First-principles data

When CuMg2TeO6 in No. 1 is calculated with DFT (r2SCAN), the lattice constant a is 5.015 Å, the lattice constant b is 5.213 Å and the lattice constant c is 5.336 Å.
We ran DFT (PBEsol) on Bi4Y5Se in No. 87 and found that its elastic constant C33 is 155.5 GPa, its elastic constant C44 is 22.56 GPa, its Poisson's ratio (Hill average) is 0.259, its longitudinal speed of sound in a polycrystal is 3.785 km/s, its transverse speed of sound in a polycrystal is 2.159 km/s and its elastic Debye temperature is 232.7 K.
When a (100)-oriented surface of ordered PbS0.75Se0.25 in No. 59 (10.5 Å film) is calculated with optB86b-vdW (remark: doubtful: the gap is so narrow that the bands may be crossed or inverted), the theoretical smallest direct gap is 0.047 eV.
We ran DFT (PBEsol) on a (010)-oriented surface of Ga2In2La3 in No. 12 (10.4 Å film) and found that its density of states within about 0.2 eV of the Fermi level is 1.000 states/eV per atom.
We ran DFT (PBEsol) on a (110)-oriented surface of NiMoP in No. 62 (9.2 Å film) and found that its density of states within about 0.2 eV of the Fermi level is 0.757 states/eV per atom.
When the (100) surface of CaCo2BP in I4mm (5.4 Å film) is calculated with HSE12s (remark: doubtful: it includes the strain energy of another functional's geometry), the surface energy is 2.0 J/m2.
We ran r2SCAN+SOC on a (110)-oriented surface of Pb3S2I2 in No. 12 (12.3 Å film) and found that its surface energy is 0.2 J/m2.
We ran hybrid DFT (HSE06) on Nb substituting for Th in K2BaThS4 in P2/m (1 in 4) (remark: doubtful) and found that its theoretical widest gap near the Fermi level is 1.891 eV.